DFT results

- RbMgSb in P4/nmm, 1.5 GPa: DD-PBE0 computed minimum direct energy gap 1.933 eV
- MgAl2O4 in R3m: WC computed minimum direct energy gap 4.597 eV